Calculated properties

TiCo4Ge6 [I-42m], (001) surface, 12.7 Å film; HISS; electronic density of states near the Fermi level (within about 0.2 eV): 0.318 states/eV per atom
SrGa2B2O7 [Cmcm], neutral Ga vacancy, 48-atom cell; DFT (PBEsol); total spin magnetic moment of the cell: 3 μ_B; largest atomic spin magnetic moment: 0.576 μ_B
monoclinic PdF5 [C2/c], neutral F vacancy defect (Vac_{F}) (site 3 of 3), Pd-rich case, periodic cell with 36 atoms; HSE06+D3(BJ) (remark: doubtful: it includes the strain energy of another functional's geometry); formation energy: -0.80 eV
tetragonal AgMgBa (100) [I4/mmm], 4.7 Å thick; DFT (PBEsol); electronic density of states near the Fermi level (within about 0.2 eV): 0.728 states/eV per atom
orthorhombic Pt2Ca2Ge [Fdd2], neutral Ge vacancy defect (Vac_{Ge}), 30-atom host supercell; DFT (PBEsol); electronic density of states near the Fermi level (within about 0.4 eV): 0.380 states/eV per atom
trigonal PbSrTeO6 [P312]; evGW0@r²SCAN; calculated largest energy gap near the Fermi level: 3.826 eV; calculated HOMO-LUMO gap: 3.826 eV
Zn9Hf2Sc, (100) surface slab, thickness ≈ 8 Å, indices referred to the ordered cell, Ga substituted for the outermost Zn; DFT (PBEsol); average nearest-neighbor distance ⟨dNN⟩: 2.578 Å; thickness t measured between outermost atomic centres: 7.046 Å; nearest-neighbour distance from a substitution site to the rest of the slab: 2.417 Å
tetragonal Ti2HfGe2 [P4/mbm]; HSE06 hybrid DFT; calculated energy band gap: 0.00 eV
monoclinic Si3CSn2 [Cm]; DFT (PBEsol); lowest optical-branch frequency at the BZ center (negative for an imaginary mode): 69.49 cm-1
monoclinic BaHBr2 [P2/m], neutral H vacancy defect (Vac_{H}), 32-atom host supercell, chemical potentials taken from the elemental phases; HSE06 hybrid DFT; formation energy: 2.15 eV
SrHOI [Pnma], (110) surface, 9.2 Å film; DFT (PBEsol); electron affinity (EA): 2.28 eV
trigonal Ni3PdGeSi (11-20) [P3m1], 7.9 Å thick; r²SCAN+rVV10; calculated energy band gap: 0.00 eV
rhombohedral Cd5MgS6 [R3], neutral Cd self-interstitial (Cd_{i}), 24-atom host supercell; r2SCAN meta-GGA; max. displacement of host atoms: 1.728 Å
B5P2AsSb2 [C2]; SG4; E_form: 0.03 eV per atom
rhombohedral Pb2NiPtO6 [R3], Pb-site vanadium (site 2 of 2), substitution level 1/6; r2SCAN meta-GGA (remark: not the ground state; doubtful: two programs disagree under PBEsol); electronic density of states near the Fermi level (within about 0.4 eV): 0.221 states/eV per atom; DOS spin polarization near EF: -9.49 %; total spin magnetic moment of the cell: 5.054 μ_B; largest atomic spin magnetic moment: 1.617 μ_B
tetragonal VHf4N4 (100) [I4/m], 6.9 Å thick; HSE06 hybrid DFT; calculated energy band gap: 0.00 eV
tetragonal Cu8Cr (100) [I4/mmm], 7.6 Å thick; r²SCAN+rVV10 (remark: doubtful); electronic density of states near the Fermi level (within about 0.2 eV): 0.419 states/eV per atom; DOS spin polarization near EF: 0.76 %
orthorhombic PbTe2 (001) [Pnnm], 9.5 Å thick; r2SCAN meta-GGA; average nearest-neighbor distance ⟨dNN⟩: 2.864 Å; distance between the top and bottom atomic planes of the slab: 7.236 Å; shortest interatomic distance: 2.751 Å
trigonal Ga2Cu2ScY (11-20) [P-3m1], 4.2 Å thick; DFT (PBEsol); surface energy: 1.63 J m-2
monoclinic VZrO4F [C2/m]; LDA+U; electron effective mass m*: 1.63 mₑ
trigonal TiZr2HfN4 [P3m1]; PET-MAD-S 1.6 (machine-learned potential); lowest optical-branch frequency at the BZ center (negative for an imaginary mode): 100.6 cm-1
ZrFe4Si2 [P42/mnm], (001) surface, 9.2 Å film; r2SCAN meta-GGA; average nearest-neighbor distance ⟨dNN⟩: 2.425 Å; distance between the top and bottom atomic planes of the slab: 7.853 Å; shortest interatomic distance: 2.343 Å
cubic ZnPdRhFe (110) [F-43m], 4.2 Å thick; HISS (remark: doubtful: it includes the strain energy of another functional's geometry); surface energy: 1.58 J m-2
rhombohedral BaSi2 [R-3m], Si-site As (As_{Si}) (site 2 of 2), substitution level 1/16; r2SCAN meta-GGA; electronic density of states near the Fermi level (within about 0.4 eV): 0.265 states/eV per atom
monoclinic Zn3BeSeTe3 (010) [Cm], 8.3 Å thick; vdW-DF3-opt1 (remark: doubtful: it includes the strain energy of another functional's geometry); surface energy: 0.38 J m-2
monoclinic BiGdS3 [Cm]; DFT (PBEsol); largest atomic spin magnetic moment: 6.764 μ_B
tetragonal Ni2Re5MnY4Si8 [I-42m]; SevenNet-l3i5 (machine-learned potential); E_form: -0.60 eV per atom
monoclinic Co4B3 [C2/c]; HSE06 hybrid DFT (remark: doubtful: the cells may be in different spin or electronic states, so their differences needn't come from the stated change); electronic density of states near the Fermi level (within about 0.4 eV): 0.236 states/eV per atom; DOS spin polarization near EF: -1.72 %; largest atomic spin magnetic moment: 1.481 μ_B
SbAs5S3Se6 [Cm]; DFT-LDA; calculated energy band gap: 0.38 eV
hexagonal Al2GaC (10-10) [P63/mmc], 7.9 Å thick; HSE06 hybrid DFT; electronic density of states near the Fermi level (within about 0.2 eV): 0.071 states/eV per atom
tetragonal MnCrVTi [P4mm]; DFT (PBEsol); stiffness matrix element C13: 135.5 GPa; stiffness matrix element C33: 359.2 GPa; stiffness matrix element C44: 62.49 GPa; Poisson's ratio (Hill): 0.334; longitudinal sound speed in the polycrystalline material: 6.828 km/s; polycrystalline transverse sound velocity: 3.408 km/s
Pt4Rh4Ru, (100) surface slab, thickness ≈ 8 Å, indices referred to the ordered cell, Pd substituted for the outermost Pt; vdW-DF3-opt1; electronic density of states near the Fermi level (within about 0.2 eV): 1.534 states/eV per atom